First-principles data

Q: What does DFT (PBEsol) give for the (010) surface of Y4CuIn (P21/m) (13.9 Å film)?
A: The density of states N(E) averaged over approximately EF ± 0.2 eV is 1.180 states/eV per atom.

Q: What does r2SCAN meta-GGA give for the (010) surface of orthorhombic Sn2Si3C4Ge (Imm2) (film thickness 5.1 Å)?
A: The density of states N(E) averaged over approximately EF ± 0.2 eV is 0.431 states/eV per atom.

Task: estimate the DFT (PBEsol) result for the (010) surface of orthorhombic Mg2Cu (Fddd) (film thickness 6.7 Å).
Answer: density of states N(E) averaged over approximately EF ± 0.2 eV 0.522 states/eV per atom

Q: What does r2SCAN meta-GGA give for Sc2GeTe (P63/mmc)?
A: The density of states N(E) averaged over approximately EF ± 0.2 eV is 0.157 states/eV per atom.

Task: estimate the r2SCAN+rVV10 result for the (110) surface of tetragonal MoRh3Al2 (P4/mmm) (film thickness 8.1 Å).
Answer: density of states N(E) averaged over approximately EF ± 0.2 eV 0.558 states/eV per atom

Task: estimate the r2SCAN meta-GGA result for the (100) surface of Ti2VGe2 (P4/mbm) (13.1 Å film).
Answer: density of states N(E) averaged over approximately EF ± 0.2 eV 0.607 states/eV per atom, near-EF spin polarization -35.56 % and highest spin magnetic moment among all atomic sites 2.169 Bohr magnetons

Q: What does DFT (PBEsol) give for rhombohedral SrIrZn2 (R-3m)?
A: The density of states N(E) averaged over approximately EF ± 0.2 eV is 0.564 states/eV per atom and the avg. Fermi velocity vF is 4.304 10⁵ m/s.

Task: estimate the DFT (PBEsol) result for a slab cut parallel to the (110) plane of niobium monoxide (with a thickness of about 10 Å).
Answer: density of states N(E) averaged over approximately EF ± 0.2 eV 0.600 states/eV per atom

Q: What does r2SCAN+rVV10 give for the (10-10) surface of hexagonal Sc3CoIn (P6_3/mmc) (film thickness 11.8 Å)?
A: The density of states N(E) averaged over approximately EF ± 0.2 eV is 0.819 states/eV per atom.

Q: What does r2SCAN+D3(BJ)-ATM give for the (001) surface of monoclinic Sr2Pd2In3 (C2/m) (film thickness 7.0 Å) (remark: doubtful)?
A: The density of states N(E) averaged over approximately EF ± 0.2 eV is 0.777 states/eV per atom.

Q: What does SOGGA give for the (110) surface of tetragonal Mg5PdAg4 (P4/mmm) (film thickness 9.2 Å)?
A: The density of states N(E) averaged over approximately EF ± 0.2 eV is 0.446 states/eV per atom.

Q: What does DFT (PBEsol) give for the (100) surface of tetragonal Fe2PtNi (I4/mmm) (film thickness 7.3 Å)?
A: The density of states N(E) averaged over approximately EF ± 0.2 eV is 1.077 states/eV per atom, the near-EF spin polarization is -56.95 % and the highest spin magnetic moment among all atomic sites is 3.023 Bohr magnetons.

Q: What does HSEsol give for the (100) surface of AgAl (C2/m) (4.1 Å film) (remark: doubtful)?
A: The density of states N(E) averaged over approximately EF ± 0.2 eV is 0.374 states/eV per atom.

Q: What does HSE06 hybrid DFT give for the (010) surface of monoclinic Sr5Si4 (C2/m) (film thickness 7.2 Å)?
A: The density of states N(E) averaged over approximately EF ± 0.2 eV is 0.441 states/eV per atom.

Q: What does N12 give for the (100) surface of tetragonal Hf3In4 (P4/mbm) (film thickness 15.2 Å)?
A: The density of states N(E) averaged over approximately EF ± 0.2 eV is 0.994 states/eV per atom.

Q: What does DFT-LDA give for the (010) surface of monoclinic TiIrZn2 (P2_1/m) (film thickness 8.5 Å)?
A: The density of states N(E) averaged over approximately EF ± 0.2 eV is 0.648 states/eV per atom.